ωB97X-D3(BJ) run on gas-phase protolysis WH2Cp2 + CH3CH2OH → WH(CH3CH2O)Cp2 + H2 finished: W–H interatomic distance for the bond that reacts in the first reactant = 1.70 Å, first-reactant Mayer bond order for the W–H bond that undergoes reaction = 0.90, first reactant's Hirshfeld charge on tungsten = 0.17 e, reacting H-O bond distance in reactant 2 = 0.96 Å, MBO of the reacting H–O bond in reactant 2 = 0.98
ωB97X-D3(BJ) run on gas-phase ligand exchange between WH(O)F₃ and AlH₃ to form WH₂(O)F₂ and AlH₂F finished: r(W–H) for the bond formed in the first product = 1.69 Å, MBO(W–H) for the new bond in the first product = 0.95, q_W (Hirshfeld, product 1) = 0.80 e, r(Al–F) for the bond formed in the second product = 1.66 Å, Al-F Mayer BO (bond formed, product 2) = 1.08, partial atomic charge of aluminum in the second product (Hirshfeld method) = 0.61 e
ωB97X-D3(BJ) run on the reactant complex of the gas-phase abstraction WH2Cp2 + F → WHCp2 + HF, doublet finished: interatomic distance R(W-H) for the bond cleaved during the reaction = 1.70 Å, W-H Mayer bond order (bond broken by the reaction) = 0.90, d(F–H) for the bond formed by the reaction = 2.38 Å, F-H MBO (bond formed on reaction) = 0.00